{"formula": "lone Mo adatom on the W-alloyed Cu(100) surface, with W in 25% of top-layer sites", "xc": "GGA-PBEsol", "remark": "a lower site may have been missed; the adatom is metastable, as it's lower once it enters or rearranges the surface; the adatom is partly embedded, or the surface buckles under it; probably depends on the cell's size; the added element's arrangement is assumed", "energy change on exchange with a surface atom [eV]": 0.209}
{"formula": "a single Co adatom on Ta(110) with Ge in a quarter of its top layer", "xc": "r2SCAN+rVV10", "remark": "the adatom is metastable, as it's lower once it enters or rearranges the surface; the clean slab's structure differs between functionals; the added element's arrangement is assumed", "energy change on exchange with a surface atom [eV]": -0.489}
{"formula": "individual Zr atom on the (100) surface of Pd", "xc": "GGA-PBEsol", "energy change on exchange with a surface atom [eV]": -0.866}
{"formula": "individual Hf atom on the (100) surface of Fe", "xc": "RPBE", "energy change on exchange with a surface atom [eV]": -0.708}